Calculations on tetragonal ordered GaP₀.₅Sb₀.₅ (P4̄m2) (lattice fixed to that of In₂PSb) with MACE-MPA-0+D3(BJ) (machine-learned potential) yield a softest optical mode frequency at q = 0 (negative if unstable) of 84.67 cm-1. With LDA, we obtain for tetragonal Pb₄HgS₅ (I4̄m2) a softest optical mode frequency at q = 0 (negative if unstable) of -39.56 cm-1. With PET-MAD-S 1.6 (machine-learned potential), we obtain for orthorhombic Ga₂AsCl (Pmn2₁) (+1% isotropic strain within the (001) plane) a softest optical mode frequency at q = 0 (negative if unstable) of 43.33 cm-1. With PET-OMAD-S (machine-learned potential), we obtain for spinel-type dilithium molybdate a softest optical mode frequency at q = 0 (negative if unstable) of 178.3 cm-1.